1. RuOsSe4 [P2/m], neutral Os vacancy, 24-atom cell, from the pure elements: hybrid DFT (HSE06) (remark: doubtful: it includes the strain energy of another functional's geometry) defect formation enthalpy ΔH$_{f}$ 2.38 eV
2. B$_{5}$PAs$_{2}$Sb$_{2}$ [Imm2, #44], neutral O interstitial, supercell size: 50 atoms, reference: pure elements: MACE-MPA-0 (machine-learned potential) defect formation enthalpy ΔH$_{f}$ -1.35 eV
3. GaAlNAs [P2221], neutral Ga vacancy, 32-atom cell, from the pure elements: r2SCAN+D3(BJ)-ATM defect formation enthalpy ΔH$_{f}$ 1.23 eV
4. Na$_{2}$SVO$_{4}$F$_{3}$ [P$\bar{1}$, #2], neutral missing Na atom (next to 2 F and 5 O), supercell size: 44 atoms, reference: pure elements: DFT (r2SCAN) defect formation enthalpy ΔH$_{f}$ 3.66 eV
5. Ca2Mg3Zn [R-3m], neutral O interstitial, 24-atom cell, from the pure elements: DFT-PBEsol (remark: doubtful) defect formation enthalpy ΔH$_{f}$ -4.70 eV
6. Ru-Co-Rh-Al compound Ru$_{3}$CoRh$_{2}$Al$_{6}$ [Cmmm, #65], neutral missing Ru atom (site 1 of 2), supercell size: 36 atoms, reference: pure elements: MACE-MPA-0 (machine-learned potential) defect formation enthalpy ΔH$_{f}$ 1.65 eV
7. cesium cadmium chloride Cs$_{3}$CdCl$_{5}$ [I4/mcm, #140], neutral missing Cs atom (8-fold site), supercell size: 36 atoms, reference: pure elements: r2SCAN+D4 (remark: doubtful: it includes the strain energy of another functional's geometry) defect formation enthalpy ΔH$_{f}$ 5.56 eV
8. zirconium titanium nitride Zr$_{5}$TiN$_{6}$ [P$\bar{3}$m1, #164], neutral O interstitial, supercell size: 36 atoms, reference: pure elements: r2SCAN+rVV10 defect formation enthalpy ΔH$_{f}$ -0.73 eV
9. Pt-Pd-Cu compound Pt$_{4}$PdCu$_{4}$ [I4/mmm, #139], neutral H interstitial, supercell size: 27 atoms, reference: pure elements: DFT-PBEsol defect formation enthalpy ΔH$_{f}$ 0.10 eV
10. Co-Ag-Cu compound Co$_{3}$Ag$_{2}$Cu$_{3}$ [Cm, #8], neutral missing Cu atom (next to 3 Ag, 5 Co and 4 Cu), supercell size: 24 atoms, reference: pure elements: DFT (r2SCAN) defect formation enthalpy ΔH$_{f}$ 0.87 eV
11. SnAg$_{2}$SbTe$_{4}$ [P2/m, #10], neutral Te-on-Sb antisite defect, supercell size: 32 atoms, reference: pure elements: hybrid DFT (HSE06) (remark: doubtful: it includes the strain energy of another functional's geometry) defect formation enthalpy ΔH$_{f}$ 0.71 eV
12. Cr$_{4}$GeSe$_{8}$ [F$\bar{4}$3m, #216], neutral Ge-on-Se antisite defect (3-fold site), supercell size: 26 atoms, reference: pure elements: hybrid DFT (HSE06) (remark: doubtful: it includes the strain energy of another functional's geometry) defect formation enthalpy ΔH$_{f}$ 3.54 eV
13. Mg5Y6Bi [Immm], neutral Y vacancy (next to 1 Bi, 7 Mg and 6 Y), 24-atom cell, from the pure elements: hybrid DFT (HSE06) (remark: doubtful: it includes the strain energy of another functional's geometry) defect formation enthalpy ΔH$_{f}$ 1.64 eV
14. CaYAgAl [F-43m], neutral Al-on-Ag antisite, 32-atom cell, from the pure elements: hybrid DFT (HSE06) (remark: doubtful: it includes the strain energy of another functional's geometry) defect formation enthalpy ΔH$_{f}$ -0.17 eV
15. sodium lithium iridium oxide Na$_{2}$Li$_{2}$IrO$_{4}$ [C2/m, #12], neutral missing O atom (3-fold site), supercell size: 27 atoms, reference: pure elements: DFT-PBEsol defect formation enthalpy ΔH$_{f}$ 3.55 eV
16. Ti3Te [Pm-3n], neutral B interstitial, 32-atom cell, Ti-rich: DFT (LDA) (remark: doubtful: it includes the strain energy of another functional's geometry) defect formation enthalpy ΔH$_{f}$ 1.37 eV